* bare Ir(111), C atom (bonded to 2 H, N and C; one of 4 alike) of intact adsorbed Hf(NEtMe)4, coverage 0.63 per nm²: r2SCAN on r2SCAN+rVV10 geometries Bader charge on C in the ground state 0.39 e, highest minus lowest initial-state C 1s core-level shift (CLS) among like atoms 0.44 eV
* pristine β-Si3N4(0001), C atom (in C2H5; bonded to 2 H and C, and to Si of the surface; one of 2 alike) of reacted GaEt3 (split into C2H5Ga (on N) and 2 × C2H5 (on Si)), adsorbed at a surface density of 0.67 × 10¹⁴ per cm²: r2SCAN on r2SCAN+rVV10 geometries (remark: the surface is metastable, as it has a lower form; other products may be lower) Bader charge on C in the ground state -0.76 e, Bader charge of C with the core hole (hole charge included) -1.43 e, increase in the adsorbate's Bader electron population with the core hole (an overestimate of the charge transfer) 0.27, highest minus lowest initial-state C 1s core-level shift (CLS) among like atoms 0.07 eV
* α-cristobalite SiO2(101) surface with 4.9 single silanol groups per nm², C atom (in C8H17FeN2; bonded to 3 H and C; C-C 1.50 Å) of the adsorbed product of the step O-H* + Fe(iPr-amd)2 → O-Fe(iPr-amd)* + HiPr-amd (iPr-amd = N,N'-diisopropylacetamidinato), adsorbed at a surface density of 0.61 × 10¹⁴ per cm²: r2SCAN on r2SCAN+rVV10 geometries (remark: the product may have lower forms; less sure, as electrons probably drifted into a level that the hole pulls down) Bader charge of C with the core hole (hole charge included) -1.13 e, increase in the adsorbate's Bader electron population with the core hole (an overestimate of the charge transfer) 0.10
* adsorbate-free Ta (110) facet, C atom (bonded to 3 H and Si; one of 5 alike) of intact adsorbed SiMe3(NHSiMe3), adsorbed at a surface density of 0.81 × 10¹⁴ per cm²: r2SCAN on r2SCAN+rVV10 geometries Bader charge on C in the ground state -0.70 e, highest minus lowest initial-state C 1s core-level shift (CLS) among like atoms 0.17 eV
* bare AlN(10-10), C atom (bonded to H, 2 C and Co; one of 5 alike) of intact adsorbed CoCp(CO)2, coverage 1.08 per nm²: r2SCAN on r2SCAN+rVV10 geometries Bader charge on C in the ground state -0.02 e, Bader charge of C with the core hole (hole charge included) -1.21 e, increase in the adsorbate's Bader electron population with the core hole (an overestimate of the charge transfer) 0.25, highest minus lowest initial-state C 1s core-level shift (CLS) among like atoms 0.11 eV
* monoclinic HfO2 with a fluorinated (001) face carrying bridging fluorine at an areal density of 7.6 nm⁻², C atom (bonded to 2 H, C and Zn) of intact adsorbed ZnEt2, adsorbed at a surface density of 0.95 × 10¹⁴ per cm²: r2SCAN on r2SCAN+rVV10 geometries (remark: one of several forms of this termination; the surface is metastable, as it has a lower form) Bader charge on C in the ground state -0.24 e, Bader charge of C with the core hole (hole charge included) -1.11 e, increase in the adsorbate's Bader electron population with the core hole (an overestimate of the charge transfer) 0.13
* Mo(110), with half a layer of O in threefold hollows (2×1), C atom (in C9H24HfN3; bonded to 2 H, N and C; one of 3 alike) of reacted Hf(NEtMe)4 (split into C9H24HfN3 (on Mo and O) and C3H8N (on Mo)), coverage 0.55 per nm²: r2SCAN on r2SCAN+rVV10 geometries (remark: other products may be lower; the hole is probably overscreened in this small cell; a charge-transfer final state, so the main line may lie higher) Bader charge of C with the core hole (hole charge included) -0.73 e, increase in the adsorbate's Bader electron population with the core hole (an overestimate of the charge transfer) 0.42
* Ta5N6 (P63/mcm), C trapped at a vacancy of N, C next to 5 Ta and 1 N: r2SCAN (remark: the real crystal is probably full of vacancies, unlike this ideal one) net Bader charge of carbon -1.72 e, Bader atomic volume of carbon 11.7 Å³
* bare NiSi(010), in the setting Pnma, whose b is the shortest axis, C atom (bonded to 2 H, N and C; one of 4 alike) of intact adsorbed Hf(NEtMe)4, coverage 0.44 per nm²: r2SCAN on r2SCAN+rVV10 geometries (remark: the thin slab distorts; the surface is metastable, as it has a lower form; the hole is probably overscreened in this small cell; a charge-transfer final state, so the main line may lie higher) Bader charge of C with the core hole (hole charge included) -0.75 e, increase in the adsorbate's Bader electron population with the core hole (an overestimate of the charge transfer) 0.54
* (100)-oriented Si0.5Ge0.5 with a bare surface (tilted dimers, p(2×2) superstructure), C atom (bonded to 3 H and N; one of 8 alike) of intact adsorbed Hf(NMe2)4, adsorbed at a surface density of 0.82 × 10¹⁴ per cm²: r2SCAN on r2SCAN+rVV10 geometries (remark: one random arrangement of the alloy; a bond of the surface opens) Bader charge on C in the ground state 0.39 e, Bader charge of C with the core hole (hole charge included) -0.77 e, increase in the adsorbate's Bader electron population with the core hole (an overestimate of the charge transfer) 0.28, highest minus lowest initial-state C 1s core-level shift (CLS) among like atoms 0.70 eV
* adsorbate-free W (110) facet, C atom (in C8H10O2Ru; bonded to O and Ru, and to 3 W of the surface; one of 2 alike) of the adsorbed product of the step Ru(dmbd)(CO)3 → Ru(dmbd)(CO)2* + CO* (dmbd = 2,3-dimethylbutadiene), adsorbed at a surface density of 0.88 × 10¹⁴ per cm²: r2SCAN on r2SCAN+rVV10 geometries (remark: the product may have lower forms) Bader charge on C in the ground state -0.23 e, Bader charge of C with the core hole (hole charge included) -0.73 e, increase in the adsorbate's Bader electron population with the core hole (an overestimate of the charge transfer) 1.05, highest minus lowest initial-state C 1s core-level shift (CLS) among like atoms 0.14 eV
* 4H-SiC (P63mc), Be on C's site, 4H polytype, charge +4, on the C site with 4 Si at 1.89 Å, atom: C with 1 Be at 1.83 Å and 4 Si at 1.86 to 2.00 Å, 1.8 Å from the defect: r2SCAN ground-state Bader charge of C -2.92 e, C Bader charge variation ΔQ with respect to the perfect lattice -0.19 e
* NbSi2 (P6222), C interstitial, lowest-energy site, C coordinated by 4 Si: r2SCAN net Bader charge of carbon -2.46 e, Bader atomic volume of carbon 13.4 Å³
* adsorbate-free Cu (111) facet, C atom (in CH3Al; bonded to 3 H and Al) of the adsorbed product of the step AlMe2* → AlMe* + Me* (earlier: AlMe3 monomer dissociates at its bond to Me), adsorbed at a surface density of 1.14 × 10¹⁴ per cm²: r2SCAN on r2SCAN+rVV10 geometries (remark: the product may have lower forms; the hole is probably overscreened in this small cell) Bader charge of C with the core hole (hole charge included) -1.38 e, increase in the adsorbate's Bader electron population with the core hole (an overestimate of the charge transfer) 0.90
* hydroxylated anatase TiO2(001), with 4.7 terminal OH per nm², C atom (bonded to 3 H and N; one of 2 alike) of intact adsorbed HNMe2, coverage 0.78 per nm²: r2SCAN on r2SCAN+rVV10 geometries (remark: the real surface's full reconstruction is left out; at best metastable, as a reacted form is lower) Bader charge on C in the ground state 0.34 e, Bader charge of C with the core hole (hole charge included) -0.79 e, increase in the adsorbate's Bader electron population with the core hole (an overestimate of the charge transfer) 0.14, highest minus lowest initial-state C 1s core-level shift (CLS) among like atoms 0.25 eV
* pristine (-111) facet of m-ZrO2, C atom (bonded to 3 H and In; C-In 2.16 Å) of intact adsorbed InMe3, adsorbed at a surface density of 0.75 × 10¹⁴ per cm²: r2SCAN on r2SCAN+rVV10 geometries Bader charge on C in the ground state -0.38 e, Bader charge of C with the core hole (hole charge included) -1.20 e, increase in the adsorbate's Bader electron population with the core hole (an overestimate of the charge transfer) 0.12